Calculated properties

PBEsol predicts that the (100) surface plane of orthorhombic NaAu2CdGe2 (Imm2) (6.4 Å film) has a specific surface energy of 0.84 J/m².
LAK predicts that the (11-20) surface plane of rhombohedral GaBP2 (R3m) (7.1 Å film) (remark: doubtful: it includes the strain energy of another functional's geometry) has a specific surface energy of 0.68 J/m².
HSE06 predicts that the (110) surface plane of tetragonal Ba2S3 (I41md) (4.3 Å film) has an electron affinity of 2.14 eV.
PBE+D3(BJ) predicts that a 2D form of hexagonal NbSSe (P63mc) (3 layers) (remark: doubtful) has a workfunction of 5.63 eV.